DFT results

The reaction Ru(EtCp)2 → C14H17Ru* + H* (by C-H scission; Ru(EtCp)2 = bis(ethylcyclopentadienyl)ruthenium) at a full inhibitor layer of acetylacetone (enol) (bound by Hacac → C5H7O2* + ½ H2; 2.7 per nm²) on bare Co(0001) (1.47 nm² cell, gas at 10 Pa) was studied in transition-state theory on rev-vdW-DF2//r²SCAN+rVV10 (remark: not checked against measurements; the inhibitors move aside, over an unknown barrier; with estimated vibrations), where its Arrhenius activation energy of the reaction from the adsorbed state (250 °C) equals 2.49 eV, its log10 of the rate constant of the reaction from the adsorbed state in s⁻¹ (250 °C) equals -10.9, its log10 of the reverse rate constant in s⁻¹ (250 °C) equals 0.5 and its log10 of the reaction probability per collision (250 °C) equals -23.9. A surface Hf atom (bonded to 5 O and F; 3.2 Å below the surface's top heavy atom; one of 2 alike) of amorphous HfO2 with 6.7 F atoms/nm² was studied in HSE06 ΔSCF on r²SCAN+rVV10 geometries (remark: its lab check passed, but had no case like this; one small patch, and a learned potential made the glass; the surface is metastable, as it has a lower form; its calibration, in a metal, may not carry over; less sure for a transition metal in a compound), where its core-level Hf 4f7/2 binding energy (from the vacuum level, calibrated to one measured line) equals 22.56 eV. gas-phase negative ion formation via e⁻ + WO2S → WOS + O⁻ was studied in PBE0-D3(BJ)//ωB97X-D3(BJ) (remark: not checked against measurements; a ground state's spin is unsure), where its thermochemical threshold energy at 0 K equals 4.93 eV. Y_Ru at the unstable stacking fault along the 1/3[1-100] slip path on (0001) in hexagonal elemental ruthenium (Ru) (P63/mmc, No. 194) was studied in r²SCAN (remark: not checked against measurements; the reference site may not be converged), where its segregation energy (on the site nearest the fault plane, negative if bound) equals -1.122 eV and its change in the fault energy per 1% of sites (estimated for a dilute random solution) equals -60.6 mJ/m². the aqueous-phase hydrolysis of the Ge-Si linkage by water in the GeH(OH)2-SiH3 cluster representing SiGe (3 further explicit waters, in pure water, direct path with no adduct) was studied in ωB97M-V/SMD//B3LYP-D4 (remark: this method missed its lab check), where its Gibbs energy of the reactant complex relative to the separated reactants (25 °C) equals 12.9 kJ/mol, its Gibbs energy of the first transition state relative to the separated reactants (Ge-O forms, Ge-Si breaks and H transfer, 25 °C) equals 165.2 kJ/mol, its Gibbs energy of the intermediate relative to the separated reactants (with the bond broken and a new group on the center, 25 °C) equals 156.3 kJ/mol and its Gibbs energy of the product complex relative to the separated reactants (25 °C) equals -14.1 kJ/mol. the BN/Ga2Se3 heterobilayer with polar α-In2Se3-type Ga2Se3 (√7×√7 on √3×√3 cells, rotated by 11°, the polar layer strained to fit, the polar layer's dipole away from BN, which lies on its sixfold side) was studied in rev-vdW-DF2 with spin-orbit coupling (remark: not checked against measurements), where its valence band offset (BN's edge minus the polar layer's) equals 0.010 eV and its valence band edge of BN relative to the vacuum below the polar layer equals -5.124 eV. tetragonal Pd5HgP (P4/mmm, No. 123) (r2SCAN structure) was studied in LAK, where its mean Fermi velocity equals 6.73 ×10⁵ m/s. the aqueous conversion of [Cu(C7H6N2)(H2O)2]⁺ (distorted T-shaped, singlet, ligand bound by 1 ring N, protonated at ring N) to [Cu(C7H6N2)(H2O)]⁺ (linear, singlet, ligand bound by 1 ring N, protonated at ring N) (balanced by liquid water; ligand, in any protonation state: benzimidazole) was studied in r²SCAN-D4/SMD//B3LYP-D4 with no outer waters (remark: not checked against measurements), where its standard Gibbs energy change at 25 °C equals 1.7 kJ/mol. Within LC-ωPBE-D3(BJ)/SMD//B3LYP-D4, the aqueous cleavage of the Si-Si bond of SiH2(OH)-Si(SiH3)3 (a cluster model of silicon) by HF2⁻ (3 further explicit waters, etchant at 1 mol/L, associative path) (remark: this method missed its lab check) is found to have a Gibbs energy of the product complex relative to the separated reactants (25 °C) of -77.9 kJ/mol. V_O in amorphous In-Ga-Zn-O (In:Ga:Zn = 2:3:1 at. ratio) (174-atom sample no. 4, Fermi level at the conduction band minimum, against ½O2) was studied in HSE (remark: a learned potential made the glass; not checked against measurements; corrected for the glass's own relaxation), where its formation energy at the most stable site (charge +2) equals 2.39 eV. InGaZnO4 (R3m) with Hf on 25% of the Ga sites (3.1×10²¹ cm⁻³) (crystal with Ga and Zn in separate layers, periodic array of neutral dopants, at the undoped r2SCAN lattice, no spin-orbit coupling) was studied in LAK on r²SCAN geometries (remark: the same calculation in HSE06 missed its lab check), where its optical effective mass along c (undoped host with as many electrons in rigid bands) equals 0.960 m_e and its optical effective mass perpendicular to c (undoped host with as many electrons in rigid bands) equals 0.555 m_e. A He_{i} center in rock-salt titanium(IV) carbide (in the lowest form on its migration path) was studied in r²SCAN (remark: not checked against measurements), where its lowest principal value of the elastic dipole (positive if it expands the crystal) equals 8.2 eV, its middle principal value of the elastic dipole (positive if it expands the crystal) equals 10.9 eV and its highest principal value of the elastic dipole (positive if it expands the crystal) equals 10.9 eV. An O atom (bonded to 3 In and 1 Ga; 2.90 Å from the defect) at interstitial H (charge -1; as H on metal; nearest metals In at 1.9 Å, In at 2.2 Å, In at 2.5 Å, In at 2.6 Å and Zn at 3.2 Å) in non-crystalline In–Ga–Zn oxide with [In]:[Ga]:[Zn] = 4:1:1 was studied in r²SCAN (remark: not checked against measurements; a learned potential made the glass; usually not the lowest form at this charge; includes a lasting rearrangement of the glass; without the cell's charged background, about 0.2 eV higher per unit of positive charge; with the core hole its sign may differ), where its initial-state O 1s binding-energy shift (relative to its element's mean in the defect-free film) equals 0.14 eV and its initial-state O 1s binding-energy shift (relative to the same atom without the defect) equals 0.00 eV. ZrI3 (P63/mcm) was studied in r²SCAN+rVV10//rev-vdW-DF2 (remark: not checked against measurements; has imaginary modes), where its harmonic free energy of formation at 200 °C (from solid Zr and I2 gas at 1 bar) equals -1.117 eV/atom, its harmonic free energy of formation at 300 °C (from solid Zr and I2 gas at 1 bar) equals -1.059 eV/atom and its harmonic free energy of formation at 400 °C (from solid Zr and I2 gas at 1 bar) equals -1.001 eV/atom. the gas-phase dissociative electron attachment e⁻ + AlCpCl → AlCl⁻ + Cp was studied in r²SCAN-D4//ωB97X-D3(BJ) (remark: not checked against measurements), where its thermochemical threshold energy at 0 K equals 1.50 eV. Within rev-vdW-DF2//r²SCAN+rVV10, the etch reaction CuO(s) + 2 Hhfac(g) → Cu(hfac)2(g) + H2O(g) of bulk CuO (P21/c) (remark: only r2SCAN+rVV10 has a lab check's verdict; r2SCAN+rVV10 distorts this crystal's cell) is found to have an overall reaction energy per atom removed of -0.02 eV. the aqueous cleavage of the B-N bond of B(OH)2-NHB(NH2)2 (a cluster model of boron nitride) by HF (3 further explicit waters, etchant at 1 mol/L, associative path) was studied in DLPNO-CCSD(T)/CBS//B3LYP-D4 plus ωB97M-V/SMD solvation (remark: this method missed its lab check), where its Gibbs energy of the reactant complex relative to the separated reactants (25 °C) equals 13.9 kJ/mol, its Gibbs energy of the first transition state relative to the separated reactants (B-F forms, 25 °C) equals 69.3 kJ/mol, its Gibbs energy of the intermediate relative to the separated reactants (adduct, 25 °C) equals -8.5 kJ/mol, its Gibbs energy of the second transition state relative to the separated reactants (B-N breaks, 25 °C) equals 15.4 kJ/mol and its Gibbs energy of the product complex relative to the separated reactants (25 °C) equals -10.3 kJ/mol. Within ωB97M-V//ωB97X-D3(BJ), dissociative electron attachment to gas-phase GeCl2(py) yielding Cl⁻ and GeCl(py) (py: pyridine) (remark: not checked against measurements) is found to have a thermochemical threshold energy at 0 K of 0.52 eV. An O vacancy (charge +1; the missing O was bonded to 1 Ga and 3 Zn; nearest metals Zn at 1.9 Å, Zn at 2.0 Å, Zn at 2.1 Å, Ga at 2.1 Å and Ga at 3.2 Å) in gallium zinc oxide (amorphous, 1 Ga per 1 Zn) was studied in r²SCAN (remark: not checked against measurements; a learned potential made the glass; this form is never the stable one in HSE06), where its standard deviation of the whole ESR pattern from In, Ga and H hyperfine splittings equals 3.9 mT, its standard deviation of the whole ESR pattern from In, Ga and H hyperfine splittings (without the nucleus that adds most) equals 3.3 mT and its participation ratio of the spin (as a share of a cell of about 160 atoms) equals 0.069. Within r²SCAN + Boltzmann transport with electron-phonon scattering, cubic Li2AgIn (F-43m, No. 216) (remark: this method missed its lab check on Hall coefficients for a constant mean free path) is found to have an ordinary weak-field Hall coefficient at 295 K (negative if electron-like) of 1.46 ×10⁻¹⁰ m³/C and a phonon-limited Hall mobility at 295 K of 19 cm²/(V s). Within PBEsol ΔSCF on r²SCAN+rVV10 geometries, a W atom (in F4HOW; bonded to 4 F and O, and to 2 O of the surface) of the adsorbed product of the step O-WF5* + H2O → O-WF4(OH)* + HF (earlier: WF6 binds at O-H and loses F as HF) on a-InGaZnO4 functionalized with OH at 6.9 groups/nm² (coverage 0.86 per nm²) (remark: its lab check passed, but had no case like this; one small patch, and a learned potential made the glass; the surface is metastable, as it has a lower form; its calibration, in a metal, may not carry over; the product may have lower forms; less sure, as electrons probably drifted into a level that the hole pulls down; functionals disagree widely; less sure for a transition metal in a compound) is found to have a core-level W 4f7/2 binding energy (from the vacuum level of the adsorbate-free surface, calibrated to one measured line) of 41.12 eV. Within r²SCAN+rVV10//rev-vdW-DF2, CH3CH2C(O)CHCHC* + O* → CH3CHC(O)CHCHC* + OH* on Rh(211) (remark: not checked against measurements; the slab's lower magnetic state isn't used) is found to have a reaction energy (each species adsorbed separately) of -0.41 eV. an isolated neutral B–C atom pair (lowest electronic state found, the interaction energy over the bare nuclei's repulsion) was studied in scalar-relativistic r²SCAN (remark: not checked against measurements), where its screening function (0.6 Å apart) equals 0.0817, its screening function (0.7 Å apart) equals 0.0581, its screening function (0.8 Å apart) equals 0.0370, its screening function (0.9 Å apart) equals 0.0198, its screening function (1 Å apart) equals 0.00672 and its screening function (1.1 Å apart) equals -0.00278. An added O atom (bonded to 5 Ti at 2.07 to 2.26 Å; in the electrode's outer plane) at O on N's site (in the electrode's outer plane) in a stack of amorphous HfO2 between TiN(001) electrodes with 5.2 more O per nm² was studied in LAK ΔSCF on r²SCAN geometries (remark: atoms' shifts narrowly missed their lab check; one small model of the interface; the stack has a lower, rebuilt form; the shift's zero is unsure by a few tenths of an eV), where its core-level O 1s binding-energy shift (relative to the mean line 3 to 5.5 Å from the metal in the amorphous HfO2 without the defect) equals 0.63 eV.